{"formula": "amorphous In2O3", "case": "O atom (bonded to 4 In; to 3 In without the defect; 3.56 Å from the defect) at interstitial H (charge -1; as a hydroxyl; nearest metals In at 2.7 Å, In at 2.9 Å, In at 2.9 Å, In at 3.0 Å and In at 3.2 Å)", "xc": "HSE06 on r2SCAN geometries", "remark": "such values missed their lab check; a learned potential made the glass; the structure isn't a minimum in HSE06; it may ionize in a larger cell; metals trap two of the electrons, and in HSE06 such forms are almost never as stable as charge +1; includes a lasting rearrangement of the glass", "quadrupole coupling C_Q of ¹⁷O [MHz]": -2.22}
{"formula": "gas-phase ligand exchange MoH2Cp2 + SiH2Cl2 → MoHCp2Cl + SiH3Cl", "xc": "ωB97X-D3(BJ)", "Mo-H distance (reacting bond in the first reactant) [Å]": 1.67, "Mo-H Mayer bond order (reacting bond in the first reactant)": 0.84, "Hirshfeld charge on the Mo in the first reactant [e]": 0.35, "Si-Cl distance (reacting bond in the second reactant) [Å]": 2.04, "Si-Cl Mayer bond order (reacting bond in the second reactant)": 1.18, "Hirshfeld charge on the Si in the second reactant [e]": 0.35}
{"formula": "amorphous Al₂O₃ with 7.2 OH/nm²", "case": "reaction O-H* + WCl5 → O-WCl4* + HCl at a full inhibitor layer of bis(dimethylamino)dimethylsilane (bound by SiMe2(NMe2)2 + H* → SiC4H12N* + C2H7N; 1.8 per nm²), less one molecule per cell,, 1.11 nm² cell, gas at 10 Pa", "xc": "transition-state theory on optB88-vdW//r2SCAN+rVV10", "remark": "not checked against measurements; one patch of a glass that a learned potential made; the slab has a lower form; with estimated vibrations", "Arrhenius activation energy of the reaction from the adsorbed state (400 °C) [eV]": 0.59, "log10 of the rate constant of the reaction from the adsorbed state in s⁻¹ (400 °C)": 9.4, "log10 of the reverse rate constant in s⁻¹ (400 °C)": 7.7, "log10 of the reaction probability per collision (400 °C)": 0.0}
{"formula": "prereaction complex for the addition WOCl₄(g) + CH₃OH(g) → W(CH₃O)(OH)Cl₄(g)", "case": "singlet", "xc": "PBE0-D3(BJ)//ωB97X-D3(BJ)", "remark": "not checked against measurements", "enthalpy at 298 K relative to the separated reactants [kJ/mol]": -67.0}
{"formula": "α-quartz silicon dioxide", "case": "C interstitial defect (Cᵢ), charge +1, spin 1/2, about C1 symmetry, nucleus: O with 2 Si at 1.58 to 1.63 Å, 3.57 Å from the atom with the most spin", "xc": "DD-PBE0 on HSE06 geometries", "remark": "a lower, rearranged state exists", "isotropic ¹⁷O hyperfine coupling a [MHz]": -8.60, "axial ¹⁷O hyperfine coupling b (A∥ = a + 2b) [MHz]": -4.37, "quadrupole coupling eQVzz/h of ¹⁷O [MHz]": -5.41, "net spin on the atom (in its Voronoi cell) [electrons]": 0.022}
{"formula": "bare Ru(0001)", "case": "surface Ru atom (bonded to 9 Ru, and to Cl and W of the adsorbate; 0.1 Å above the adsorbate-free surface's top heavy atom; one of 2 alike) beside the adsorbed product of the step WCl4* → WCl3* + Cl* (earlier: WCl5 dissociates at its bond to Cl), coverage 0.99 per nm²", "xc": "r2SCAN+rVV10", "remark": "the product may have lower forms", "shortest bond length Ru-Ru [Å]": 2.59, "longest bond length Ru-Ru [Å]": 2.84, "bond length Ru-Cl (to the adsorbate) [Å]": 2.47, "bond length Ru-W (to the adsorbate) [Å]": 3.02}
{"formula": "V_O near the Al₂O₃/Al₀.₂₅Ga₀.₇₅N(0001) interface", "case": "1.7 Å into the amorphous Al2O3 from interface 2, the N face, (000-1), of Al0.25Ga0.75N against Al2O3, at a site bonded to 3 Al, Fermi level at the VBM of Al0.25Ga0.75N, against O2 molecules", "xc": "HISS", "remark": "one site in one model; a lower structure may be missing; not checked against measurements", "formation energy (charge +2) [eV]": 0.67}
{"formula": "Al(CH₃)₃F on Mo(321)", "xc": "rev-vdW-DF2", "remark": "a bond is so stretched that an adsorbate may be little more than its pieces", "Al-F bond length within the adsorbate [Å]": 1.82}
{"formula": "an O vacancy in amorphous In-Ga-Zn oxide (In:Ga:Zn = 4:1:1)", "case": "174-atom sample no. 1", "xc": "HSE06 (relaxed in HSE06) + transition-state theory with r2SCAN prefactors", "remark": "a learned potential made the glass; not checked against measurements", "activation energy of the defect's diffusivity (charge +2, 100 to 400 °C) [eV]": 1.25, "log10 of the diffusivity's Arrhenius prefactor in cm²/s (charge +2, 100 to 400 °C)": -1.6}
{"formula": "gas-phase ion-pair formation e⁻ + SnEtCl2 → SnEtCl⁺ + Cl⁻ + e⁻", "xc": "PBE0-D3(BJ)//ωB97X-D3(BJ)", "remark": "not checked against measurements", "thermochemical threshold energy at 0 K [eV]": 7.17}
{"formula": "gaseous SBr", "case": "name: sulfur monobromide", "xc": "PBE0-D3(BJ)//ωB97X-D3(BJ)", "adiabatic ionization energy [eV]": 9.31}
{"formula": "carborundum", "sg": "F4̄3m, No. 216", "case": "90° Shockley partials, Burgers vector 1/6⟨112⟩, line along ⟨110⟩, glide plane (111), core structure: glide set, with the double-period reconstruction, dipole array with cores 15 Å apart", "xc": "r²SCAN", "remark": "not checked against measurements", "shortest Si-C bond (at the Si core) [Å]": 1.84, "longest Si-C bond (at the Si core) [Å]": 2.04, "Si-Si bond length (at the Si core) [Å]": 2.34}
{"formula": "gas-phase reaction Sn(iPr)4 → SnH(iPr)3 + propene", "xc": "PBE0-D3(BJ)", "remark": "not checked against measurements", "activation enthalpy at 298 K (one step) [kJ/mol]": 302.6, "activation entropy at 298 K and 1 bar (one step) [J/(mol K)]": -4}
{"formula": "gas-phase electron-impact dissociative ionization CH₂CN + e⁻ → CH₂⁺ + CN + 2e⁻", "case": "parent molecule: cyanomethyl radical", "xc": "ωB97M-V//ωB97X-D3(BJ)", "remark": "not checked against measurements", "thermochemical threshold energy at 0 K [eV]": 16.45}
{"formula": "Ge-doped GaN (P63mc, 6.25% of N sites substituted, 2.7×10²¹ cm⁻³)", "case": "periodic array of neutral dopants, at the undoped r2SCAN lattice, no spin-orbit coupling", "xc": "LAK on r2SCAN geometries", "remark": "not checked against measurements; the valence band edge is ill-defined", "theoretical mean energy of the lowest minority-spin impurity band in the gap (above the valence band edge) [eV]": 0.38, "theoretical bottom of the lowest minority-spin impurity band in the gap (above the valence band edge) [eV]": -0.18, "theoretical top of the lowest minority-spin impurity band in the gap (above the valence band edge) [eV]": 0.75, "filling of the lowest minority-spin impurity band in the gap [%]": 100, "share on Ge of the lowest minority-spin impurity band in the gap [%]": 30, "share on Ge's neighbors of the lowest minority-spin impurity band in the gap [%]": 32}
{"formula": "A-lanthanum(III) oxide", "case": "substitutional Mn on the La site (Mn_La), net spin 3 μB at charge +1 and 4 μB at charge 0, in a metastable form at charge 0", "xc": "HISS", "remark": "one charge is never the lowest (negative U); this method missed its lab check", "transition level above valence band (+1/0) [eV]": 1.83, "transition level below conduction band (+1/0) [eV]": 4.06}
{"formula": "wurtzite aluminium nitride", "case": "Al vacancy (V_Al), charge -1, spin 1, about Cs symmetry, nucleus: N with 3 Al at 1.87 to 1.89 Å, with the most spin, mean of 2 alike", "xc": "HSE", "principal ¹⁴N hyperfine value (smallest in size) [MHz]": -3.09, "principal ¹⁴N hyperfine value (middle in size) [MHz]": -3.34, "principal ¹⁴N hyperfine value (largest in size) [MHz]": 50.3, "core-polarization part of the isotropic ¹⁴N hyperfine coupling [MHz]": -17.8}
{"formula": "solid Ru(C9H12)(C6H10)(CO) (C9H12 has SMILES C1=CC2CC=CC(C1)C2, C6H10 has SMILES C=C(C)C(=C)C)", "case": "molecular crystal, space group P-1, 2 formula units per primitive cell", "xc": "rev-vdW-DF2", "remark": "this method missed its lab check on differences between like compounds; this functional's sublimation energies depend on the pseudopotentials", "static sublimation energy (no vibrations) [kJ/mol]": 111.6, "sublimation enthalpy at 298 K (estimated as the static energy minus 2RT) [kJ/mol]": 106.6, "energy to separate the crystal into unrelaxed molecules [kJ/mol]": 113.6, "energy change of a free molecule on relaxing from its shape in the crystal [kJ/mol]": -1.9}
{"formula": "Pt₂SrAs₂", "sg": "P2₁/c, No. 14", "case": "r2SCAN structure, axes b < c < a", "xc": "LAK", "product ρλ of resistivity and mean free path (constant mean free path, from the conductivity's mean over directions) [×10⁻¹⁶ Ω m²]": 21.4}
{"formula": "rhodium monosilicide", "sg": "Pnma, No. 62", "case": "suspended (001)-oriented film, 0.32 nm in thickness,, 4 atomic layers, both faces Si-terminated and cut 0.93 Å above the next Rh layer, 300 K, current along [010]", "xc": "r²SCAN", "remark": "not checked against measurements; the relaxation wasn't fully converged; magnetic here, unlike the bulk, perhaps spuriously; functionals differ widely on its moments", "ballistic conductance per width (Fermi level shifted by -0.2 eV) [G₀/nm]": 3.51, "ballistic conductance per width (Fermi level shifted by -0.1 eV) [G₀/nm]": 3.15, "ballistic conductance per width (Fermi level shifted by +0.1 eV) [G₀/nm]": 3.24, "ballistic conductance per width (Fermi level shifted by +0.2 eV) [G₀/nm]": 3.65}
{"formula": "monoclinic hafnium dioxide", "sg": "P2₁/c, No. 14", "case": "complex of substitutional Si on the Hf site and an O interstitial (Si_Hf–Oᵢ), charge +1, spin 1/2, about C1 symmetry, nucleus: O with 1 Si at 1.77 Å and 2 Hf at 2.08 to 2.18 Å, 2.28 Å from the atom with the most spin", "xc": "HSE", "isotropic ¹⁷O hyperfine coupling a [MHz]": -16.3, "axial ¹⁷O hyperfine coupling b (A∥ = a + 2b) [MHz]": -14.7, "quadrupole coupling eQVzz/h of ¹⁷O [MHz]": -3.19, "field-gradient asymmetry η": 0.14, "net spin on the atom (in its Voronoi cell) [electrons]": 0.083, "net s spin on the atom (in its PAW sphere) [electrons]": 0.003}
{"formula": "isolated Rh adatom at an Ge-alloyed A-type step edge on Rh(111) (Ge in alternate edge sites)", "xc": "RPBE", "remark": "the adatom is metastable, as it's lower once it enters or rearranges the surface; the added element's arrangement is assumed", "energy at the step's foot relative to the terrace [eV]": -1.053}
{"formula": "CH₃CHCH* dissociation to CH₃CCH* + H* at the (111) surface of nickel", "xc": "rev-vdW-DF2", "remark": "this method missed its lab check", "activation barrier from the adsorbed reactant [eV]": 0.28}
{"formula": "the reaction CH3CHNHCH3* → CH3CNHCH3* + H* on Ni/Si-terminated NiSi(111)", "xc": "harmonic transition-state theory on RPBE//rev-vdW-DF2", "remark": "the barrier may be too low, as DFT didn't follow the whole path", "log10 of the forward rate constant in s⁻¹ (200 °C)": 4.5, "log10 of the forward rate constant in s⁻¹ (300 °C)": 6.2, "log10 of the forward rate constant in s⁻¹ (400 °C)": 7.4, "log10 of the backward rate constant in s⁻¹ (300 °C, per site at unit coverages)": 5.8}
{"formula": "indium gallium zinc oxide", "sg": "P2/m, No. 10", "case": "substitutional Mn on the Ga site (Mn_Ga), with its cations ordered, net spin 3 μB at charge +1 and 4 μB at charge 0", "xc": "r²SCAN", "remark": "such values missed their lab check", "effective phonon energy (charge +1, along the +1/0 configuration coordinate) [meV]": 30, "relaxation energy (charge 0, from the geometry of charge +1) [eV]": 1.16, "Huang Rhys factor (charge 0, from the geometry of charge +1)": 34, "effective phonon energy (charge 0, along the +1/0 configuration coordinate) [meV]": 30}
{"formula": "the aqueous equilibrium [Hf(C6H5O7)(OH)(H2O)3] ⇌ [Hf(C6H5O7)(OH)2(H2O)2]⁻ + H⁺", "case": "ligand, in any protonation state: citrate", "xc": "ωB97M-V/SMD//B3LYP-D4 with 12 explicit outer waters", "remark": "this method missed its lab check; the method's mean absolute error on like measurements is 1.6 log units", "pKa at 25 °C": 6.9, "standard Gibbs energy of reaction at 25 °C [kJ/mol]": 39.4}
{"formula": "gas-phase dissociative ionization e⁻ + AlMe(NH3) → AlMe + NH3⁺ + 2 e⁻", "xc": "CCSD(T)//ωB97X-D3(BJ)", "remark": "not checked against measurements", "thermochemical threshold energy at 0 K [eV]": 10.55}
{"formula": "neutral C atom interacting with a neutral Pb atom in vacuum", "case": "lowest electronic state found, classical scattering by the repulsive part of the potential, by centre-of-mass energy", "xc": "scalar-relativistic CCSD(T)", "remark": "not checked against measurements", "momentum-transfer cross section (at 100 eV) [Å²]": 2.99, "momentum-transfer cross section (at 300 eV) [Å²]": 1.77, "momentum-transfer cross section (at 1000 eV) [Å²]": 0.884, "momentum-transfer cross section (at 3000 eV) [Å²]": 0.409}
{"formula": "the gas-phase protolysis WH2Cp2 + CH3OH → WH(CH3O)Cp2 + H2", "xc": "r2SCAN-D4//ωB97X-D3(BJ)", "remark": "the same calculation in ωB97M-V missed its lab check on transition metals' reaction enthalpies", "reaction enthalpy at 298 K [kJ/mol]": 0.9}
{"formula": "Ge–N bond-breaking reaction of Ge(OH)₃-NHGe(OH)₃ (a cluster representing an oxidized germanium nitride surface) with F⁻ in water", "case": "3 further explicit waters, etchant at 1 mol/L, associative path", "xc": "ωB97M-V/C-PCM//B3LYP-D4", "remark": "this method missed its lab check; in ωB97M-V/SMD it lies below a neighboring minimum, so is no barrier from that side", "Gibbs energy of the third transition state relative to the separated reactants (H transfer, 25 °C) [kJ/mol]": 16.7}
{"formula": "amorphous-phase Si₄O₅N₂", "case": "one N2 molecule, at one cell's bottleneck, in a ring of 6 Si, 3 N and 3 O atoms, centred 1.89 Å from the nearest atom of the undisturbed glass, closest contact N to O 2.50 Å", "xc": "rev-vdW-DF2 on r2SCAN+rVV10 geometries", "remark": "not checked against measurements; a learned potential made the glass", "barrier to permeation (highest point of the easiest path through the glass, relative to the free gas) [eV]": 1.53, "barrier to diffusion (highest point of the easiest path through the glass, relative to the lowest site) [eV]": 1.80}
{"formula": "amorphous oxide with a metal composition of In:Ga:Zn = 3:2:1", "case": "In atom (bonded to 5 O; 3.66 Å from the defect) at an O vacancy holding one H (charge -1; as H on metal; the missing O was bonded to 3 In and 1 Ga; nearest metals Ga at 1.6 Å, In at 1.7 Å, In at 2.3 Å, In at 2.5 Å and Ga at 3.7 Å)", "xc": "HSE06 on r2SCAN geometries", "remark": "such values missed their lab check, which had only other elements; a learned potential made the glass; it may ionize in a larger cell; metals trap two of the electrons, and in HSE06 such forms are almost never as stable as charge +1", "quadrupole coupling C_Q of ¹¹⁵In [MHz]": 241}